First-principles data

(110) orthorhombic SrLu11Ir12 surface (Cmmm); r2SCAN; specific surface energy 1.55 J/m^2
tetragonal SnTa2O7 (I-4m2); r2SCAN+rVV10; theoretical density 7.18 g/cm3; ΔE vs. competing phases 62 meV atom⁻¹; E_coh 6.72 eV/atom